Simulation summary

At the r²SCAN level, La4Si3GeO14 (space group Pm) shows an average nearest-neighbor distance at the 7-coordinate La site of 2.507 angstrom.